Crystal	Functional	Remark	Result
surface reaction AlF3_ads → AlF2_ads + F_ads on single-crystal Mo(111)	optB88-vdW//rev-vdW-DF2	this method puts whole depositions too far uphill	reaction energy (each species adsorbed separately) 0.59 eV
gas-phase dissociative ionization e⁻ + Ti(OMe)4(OH2) → Ti(OMe)3(OH2) + OCH3⁺ (rearranged) + 2 e⁻	ωB97M-V//ωB97X-D3(BJ)	not checked against measurements	thermochemical threshold energy at 0 K 10.91 eV